Calculated properties

* non-crystalline InGaZnO4, O atom (bonded to 2 Ga and 1 Zn; 3.03 Å from the defect) at an O vacancy (charge 0; the missing O was bonded to 1 In, 2 Ga and 1 Zn; nearest metals Ga at 1.5 Å, Ga at 1.7 Å, Zn at 2.2 Å, In at 2.4 Å and Ga at 3.5 Å): LAK on r²SCAN geometries (remark: such values missed their lab check; a learned potential made the glass) quadrupole coupling C_Q of ¹⁷O 5.61 MHz